Simulation summary

r2SCAN with HSE06 band edges predicts that F on O's site in Ba2GeO4 (P21/c) (site 4e at 0.3 0.51 0.07, in the growth that favours it most) has a defect formation energy at mid-gap of 0.67 eV. r2SCAN with HSE06 band edges gives the point defect Sc_i in O6ScY3 (#148) (at the chemical potential limit most favorable to the defect) a defect formation energy at mid-gap of -1.17 eV.